Calculated properties

We ran GGA-PBEsol on V4Fe4Co (I4/mmm) (remark: doubtful: it relaxed to a cell whose proportions differ from the given one's by over 8%) and found that its density of electronic states g(E) within roughly 0.2 eV on either side of the Fermi level is 0.847 states/eV per atom, its spin polarization ratio near the Fermi energy is -28.14 % and its largest on-site spin moment is 0.525 Bohr magnetons.
When HfRhIn<sub>5</sub> (P4/mmm) is calculated with LDA+U+SOC, the density of electronic states g(E) within roughly 0.2 eV on either side of the Fermi level is 0.423 states/eV per atom.
When CoPd<sub>3</sub> (R-3m) (under 15 GPa pressure) is calculated with r²SCAN, the density of electronic states g(E) within roughly 0.2 eV on either side of the Fermi level is 0.805 states/eV per atom, the mean Fermi speed is 4.405 10⁵ m/s, the spin polarization ratio near the Fermi energy is -57.23 %, the largest on-site spin moment is 2.193 Bohr magnetons and the orbital magnetic moment of the most magnetic element is 0.107 Bohr magnetons. In the lab, CoPd3 (phase not stated) at ambient pressure shows an ordered moment of 2 μB (for Co, neutron diffraction).
When CoPtCu<sub>6</sub> (P-6m2) is calculated with GGA-PBEsol, the density of electronic states g(E) within roughly 0.2 eV on either side of the Fermi level is 0.863 states/eV per atom, the spin polarization ratio near the Fermi energy is -59.26 %, the shear modulus (VRH average) is 55.87 GPa, the E<sub>Hill</sub> is 152.4 GPa, the elastic tensor component C<sub>11</sub> is 268.9 GPa and the elastic tensor component C<sub>12</sub> is 174.1 GPa.
When HfNi<sub>4</sub>S<sub>4</sub> (I-42m) is calculated with MS1, the density of electronic states g(E) within roughly 0.2 eV on either side of the Fermi level is 0.875 states/eV per atom.
When SrScS<sub>2</sub> (R-3m) (lattice fixed to that of CaScS<sub>2</sub>) is calculated with mBEEF, the density of electronic states g(E) within roughly 0.2 eV on either side of the Fermi level is 0.412 states/eV per atom and the mean Fermi speed is 5.284 10⁵ m/s.
When ZrAu<sub>7</sub> (Fm-3m) is calculated with GGA-PBEsol, the density of electronic states g(E) within roughly 0.2 eV on either side of the Fermi level is 0.771 states/eV per atom, the shear modulus (VRH average) is 28.13 GPa, the E<sub>Hill</sub> is 79.87 GPa, the elastic tensor component C<sub>11</sub> is 190.6 GPa, the elastic tensor component C<sub>12</sub> is 152.8 GPa and the elastic tensor component C<sub>44</sub> is 36.74 GPa.
We ran GGA-PBEsol on Ag5Sn2 (P-1) (+1.6% biaxial strain in the (010) plane, other dimensions held) and found that its density of electronic states g(E) within roughly 0.2 eV on either side of the Fermi level is 0.326 states/eV per atom, its elastic strain energy is 5.586 meV atom⁻¹ and its average in-plane stress (σ<sub>xx</sub> + σ<sub>yy</sub>)/2 (tensile > 0) is 2.863 GPa.
When MgNi<sub>2</sub>O<sub>3</sub> (Cmmm) is calculated with r²SCAN, the density of electronic states g(E) within roughly 0.2 eV on either side of the Fermi level is 0.426 states/eV per atom, the spin polarization ratio near the Fermi energy is -39.18 % and the largest on-site spin moment is 0.634 Bohr magnetons.
We ran GGA-PBEsol on AuPt<sub>5</sub> (C2/m) (under 16 GPa pressure) and found that its density of electronic states g(E) within roughly 0.2 eV on either side of the Fermi level is 1.386 states/eV per atom.
We ran GGA-PBEsol on Ag<sub>3</sub>Cu<sub>2</sub>NiIn<sub>2</sub> (R3m) (under 15 GPa pressure) and found that its density of electronic states g(E) within roughly 0.2 eV on either side of the Fermi level is 0.283 states/eV per atom.
When NaPtTl<sub>2</sub>F<sub>6</sub> (I4/mmm) is calculated with SOGGA, the density of electronic states g(E) within roughly 0.2 eV on either side of the Fermi level is 0.491 states/eV per atom.
We ran r²SCAN on Hf<sub>2</sub>PdO (Cmcm) (lattice fixed to that of Hf<sub>2</sub>PdN) and found that its density of electronic states g(E) within roughly 0.2 eV on either side of the Fermi level is 0.328 states/eV per atom.
We ran LDA (VWN) on TaCo (Pnma) and found that its density of electronic states g(E) within roughly 0.2 eV on either side of the Fermi level is 0.671 states/eV per atom.
We ran r2SCAN+rVV10 on VNi<sub>2</sub>Al (P4/mmm) (biaxial ε<sub>∥</sub> = +2%, (001) plane) and found that its density of electronic states g(E) within roughly 0.2 eV on either side of the Fermi level is 0.903 states/eV per atom, its mean Fermi speed is 3.323 10⁵ m/s, its elastic strain energy is 4.605 meV atom⁻¹ and its average in-plane stress (σ<sub>xx</sub> + σ<sub>yy</sub>)/2 (tensile > 0) is 3.472 GPa.
We ran HSE on TaMoRuIr<sub>5</sub> (Pmm2) and found that its density of electronic states g(E) within roughly 0.2 eV on either side of the Fermi level is 0.276 states/eV per atom.
When V6SnPb (Pm-3) (on the lattice of V6AlSn) is calculated with GGA-PBEsol, the density of electronic states g(E) within roughly 0.2 eV on either side of the Fermi level is 1.514 states/eV per atom, the elastic tensor component C<sub>11</sub> is 280.6 GPa, the elastic tensor component C<sub>12</sub> is 195.4 GPa and the elastic tensor component C<sub>44</sub> is -2.79 GPa.
We ran GGA-PBEsol on Ge<sub>3</sub>Si<sub>2</sub>C (P3m1) and found that its density of electronic states g(E) within roughly 0.2 eV on either side of the Fermi level is 0.140 states/eV per atom.
When V3Co (P63/mmc) is calculated with rMS-RPBEl, the density of electronic states g(E) within roughly 0.2 eV on either side of the Fermi level is 1.295 states/eV per atom.
When AuCu2Al (F-43m) is calculated with DFT-LDA, the density of electronic states g(E) within roughly 0.2 eV on either side of the Fermi level is 0.261 states/eV per atom and the mean Fermi speed is 12.34 10⁵ m/s.
When MoCo2Pt (I4/mmm) (on the lattice of MoCo2Ni) is calculated with r²SCAN, the density of electronic states g(E) within roughly 0.2 eV on either side of the Fermi level is 0.766 states/eV per atom, the mean Fermi speed is 3.611 10⁵ m/s, the spin polarization ratio near the Fermi energy is -20.24 % and the largest on-site spin moment is 0.834 Bohr magnetons.
When Mn<sub>3</sub>Al<sub>2</sub>Si (Cmmm) (lattice fixed to that of Mn<sub>3</sub>Al<sub>2</sub>Ge) is calculated with rVV10, the density of electronic states g(E) within roughly 0.2 eV on either side of the Fermi level is 0.559 states/eV per atom, the spin polarization ratio near the Fermi energy is -38.59 %, the largest on-site spin moment is 2.191 Bohr magnetons, the E<sub>MCA</sub> (positive: easy axis, negative: easy plane) is -0.092 meV atom⁻¹, the volumetric magnetocrystalline anisotropy K<sub>mc</sub> (positive for easy axis, negative for easy plane) is -1.111 MJ/m³ and the orbital magnetic moment of the most magnetic element is 0.019 Bohr magnetons.
When TaIr2Co (Ama2) is calculated with HSEsol+SOC, the density of electronic states g(E) within roughly 0.2 eV on either side of the Fermi level is 0.349 states/eV per atom.
When a sheet of GeSeTe (on the lattice of PtSeTe) is calculated with r²SCAN (remark: doubtful: a control may not isolate what it is meant to, or may not be quite as described), the density of electronic states g(E) within roughly 0.2 eV on either side of the Fermi level is 0.653 states/eV per atom.
We ran WC on AuVS<sub>2</sub> (R-3m) (under 5 GPa pressure) and found that its density of electronic states g(E) within roughly 0.2 eV on either side of the Fermi level is 0.413 states/eV per atom and its mean Fermi speed is 3.902 10⁵ m/s.
We ran DFT-LDA on U<sub>2</sub>Co<sub>2</sub>Ga (P4/mbm) (remark: doubtful) and found that its density of electronic states g(E) within roughly 0.2 eV on either side of the Fermi level is 1.549 states/eV per atom.
We ran vdW-DF2 on Hf<sub>2</sub>V<sub>3</sub>Rh (R-3m) (under biaxial strain of +1% in the (0001) plane, other dimensions fixed) and found that its density of electronic states g(E) within roughly 0.2 eV on either side of the Fermi level is 0.761 states/eV per atom.
When ZrVW (Imma) (under uniaxial strain of +2.4% in the [001] direction) is calculated with r2SCAN+rVV10, the density of electronic states g(E) within roughly 0.2 eV on either side of the Fermi level is 1.198 states/eV per atom.
We ran GGA-PBEsol on ZrPdCuTl (F-43m) and found that its density of electronic states g(E) within roughly 0.2 eV on either side of the Fermi level is 0.378 states/eV per atom and its mean Fermi speed is 4.946 10⁵ m/s.
We ran r²SCAN on TaV2 (Cmmm) and found that its density of electronic states g(E) within roughly 0.2 eV on either side of the Fermi level is 1.514 states/eV per atom.
We ran OFR2 on CoAu<sub>2</sub>AgIn (P3m1) and found that its density of electronic states g(E) within roughly 0.2 eV on either side of the Fermi level is 0.852 states/eV per atom, its spin polarization ratio near the Fermi energy is -57.56 % and its largest on-site spin moment is 1.457 Bohr magnetons.
When Ta<sub>4</sub>Mo<sub>3</sub>Ir (Pmmm) (biaxial ε<sub>∥</sub> = +1.6%, (001) plane) is calculated with r²SCAN, the density of electronic states g(E) within roughly 0.2 eV on either side of the Fermi level is 0.551 states/eV per atom, the elastic strain energy is 9.646 meV atom⁻¹ and the average in-plane stress (σ<sub>xx</sub> + σ<sub>yy</sub>)/2 (tensile > 0) is 5.565 GPa.